Simulation summary

According to DFT-r2SCAN, rhombohedral Co7Lu2 in #166 has a V/N of 13.8 Å³/atom.
At the r2SCAN+U level, tapiolite iron(II) tantalate shows a maximum local magnetic moment of 3.49 Bohr magnetons, a net magnetization of 0.00 T and an energy of the lowest non-ferromagnetic order relative to the ferromagnetic state of -2 meV per magnetic atom. As measured, it has an ordered moment of 4.08 μB (for Fe).
According to DFT-r2SCAN, cubic Fe6H2InMn in #225 has a net magnetic moment μ of 1.01 μ_B/atom.
At the a learned potential, on a structure that the potential relaxed and DFT didn't level, orthorhombic BaCs2F4 in #61 shows a MLIP-relaxed volume (no DFT relaxation) of 26.28 Å³/atom, an E_f (MLIP energy and geometry, not DFT-relaxed) of -3.375 eV per atom and a MLP-predicted formation energy with respect to competing phases for a structure relaxed by the MLP only, without DFT of 63 meV atom⁻¹.